Simulation summary

formula; symmetry; case; measured; theory; remark; surface energy [J/m²]
Zr3CN; R-3; (0001) surface, 10.5 Å film; -; DFT-PBEsol; -; 2.97
alpha-quartz GeO2(0001); P3121, no. 152; 9.5 Å film; -; DFT-PBEsol; -; 0.63
rock salt ClNa(110); -; 4.0 Å film; ClNa (Fm-3m): surface energy 0.3 J/m² (experimental); DFT-PBE; -; 0.27
ordered Mg0.25Cd0.25Zn0.5O(010); Amm2, no. 38; 3.9 Å film; -; WC; doubtful: it includes the strain energy of another functional's geometry; 2.81
FeSi-type OsSi(001); P213, no. 198; 9.6 Å film; -; DFT-PBE; -; 2.66
CrB-type CaSi; Cmcm; (001) surface, 5.8 Å film; -; DFT-PBEsol; -; 1.02
AlAs3Ga2(11-20); P3m1, no. 156; 6.1 Å film; -; DFT-PBEsol; doubtful: it includes the strain energy of another functional's geometry; 0.77
low quartz (O2Si); -; (0001) surface plane, 10.9 Å film; O2Si (quartz, P3121): mean surface energy 0.78 J/m² (powder); DFT (LDA); doubtful: it includes the strain energy of another functional's geometry; 2.55
ordered Sc0.8In0.2N(001); I4/m, no. 87; 4.5 Å film; -; DFT-PBE; -; 1.01
CuSnAs2; I-42d; (110) surface, 8.2 Å film; -; rev-vdW-DF2; doubtful: it includes the strain energy of another functional's geometry; 0.73
CdSc3(0001); P63/mmc, no. 194; 10.4 Å film; -; DFT-PBE; -; 1.17
Al3Cu2Ir(100); Cmmm, no. 65; 4.2 Å film; -; DFT-PBEsol; -; 1.47
TiSe; Pnma; (001) surface, 15.7 Å film; -; PET-MAD-S 1.6 (machine-learned potential); -; 0.97
MnP-type NiSi(001); -; 11.2 Å film; -; DFT-r2SCAN; doubtful: it includes the strain energy of another functional's geometry; 2.07
GeNbSiTi(010); Cm, no. 8; 7.2 Å film; -; revPBE; doubtful: it includes the strain energy of another functional's geometry; 1.53
Fe3Ni2(110); C2/m, no. 12; 3.7 Å film; -; EAM (force field); -; 1.81
Mo2TaW(110); Fm-3m, no. 225; 9.1 Å film; -; EAM (force field); -; 2.29
hexagonal NbSi2(0001); -; 8.8 Å film; -; PET-OMAD-S (machine-learned potential); -; 2.13
Al2LiRh(110); Fm-3m, no. 225; 6.4 Å film; -; PET-MAD-S 1.6 (machine-learned potential); -; 1.40
Li2PdGa; F-43m; (110) surface, 6.4 Å film; -; DFT-PBEsol; -; 1.07
ordered Hf0.5Ti0.5O2(010); P21212, no. 18; 10.1 Å film; -; DFT-PBE; doubtful: it includes the strain energy of another functional's geometry; 1.09
CoCuFe2(110); Pmmm, no. 47; 4.2 Å film; -; PET-OMat-S (machine-learned potential); -; 1.94
MgPtScSi(10-10); P63mc, no. 186; 7.5 Å film; -; PW91; doubtful: it includes the strain energy of another functional's geometry; 1.45
ZnAsS; Pnma; (010) surface, 7.4 Å film; -; DFT (LDA); doubtful: it includes the strain energy of another functional's geometry; 0.60
TaTiB2; R-3m; (10-10) surface, 3.7 Å film; -; SevenNet-l3i5 (machine-learned potential); -; 2.34
Ruddlesden-Popper CdCl4Rb2(100); -; 13.0 Å film; -; PBE+D3(BJ); doubtful: it includes the strain energy of another functional's geometry; 0.25
antifluorite BBe2(111); -; 15.8 Å film; -; DFT-PBEsol; -; 2.07
C2N2Nb3V(11-20); P-6m2, no. 187; 9.1 Å film; -; DFT-PBE; -; 1.65
sederholmite (NiSe); -; (10-10) surface plane, 12.7 Å film; -; DFT-r2SCAN; -; 0.54
CoMnPb(11-20); P63/mmc, no. 194; 9.0 Å film; -; DFT-PBE; -; 0.39
CGe2Si(11-20); P3m1, no. 156; 3.5 Å film; -; PET-OMat-S (machine-learned potential); -; 0.44
ordered ScTa0.5Nb0.5N2(11-20); P-6m2, no. 187; 7.7 Å film; -; PET-OMat-S (machine-learned potential); -; 2.60